Simulation summary

GGA-PBE predicts that U2ZrP3 [I4/mmm] has a theoretical band gap of 0.00 eV.
r²SCAN predicts that CsTaSe3 [P63mc] has a net moment of 0.00 μB/atom.
r²SCAN predicts that Co3O2(BO3) [#10] has an energy of formation of -1.60 eV/atom.
r2SCAN+U predicts that Li2V3O5 [C2/m] has a density of 4.58 g/cm³ and an energy above competing phases of 0 meV/atom.
r²SCAN gives U2OsB6 [#55] a density of 12.62 g/cm³, an energy above competing phases of -2 meV/atom, a cohesive energy of 6.80 eV/atom and a states at Fermi level of 0.55 per eV per atom.
r²SCAN gives ScZr2Si6 [#63] a net moment of 0.00 μB/atom.
r²SCAN predicts that NaSbS2 [C2/m] has an energy of formation of -0.78 eV/atom.
GGA-PBE gives Yb3As2 [#148] a density of 8.59 g/cm³, an energy above competing phases of 39 meV/atom, a cohesive energy of 3.32 eV/atom and a states at Fermi level of 1.06 per eV per atom.